Calculations on the reaction SiH3(nBu) → SiH2(nBu)* + H* (SiH3(nBu) = butylsilane) on clean (0001) surface of ruthenium (1.01 nm² supercell) with RPBE//r2SCAN+rVV10 (remark: not checked against measurements; other bonds change too) yield an energy change of reaction from isolated reactants to adsorbed products of -2.18 eV. Calculations on the reaction Hhfac → C5HF6O2* + H* (by C-H scission; Hhfac = hexafluoroacetylacetone (enol)) on clean (110) surface of molybdenum (1.12 nm² supercell) with r2SCAN+rVV10 (remark: not checked against measurements) yield a ΔE_rxn (separated reactants → adsorbed products, surface annealed) of -3.90 eV.